DFT results

formula  space group  case  theory  surface energy γ [J/m^2]
La₂Ru₂Al  Immm  (100) facet  DFT-r2SCAN  0.83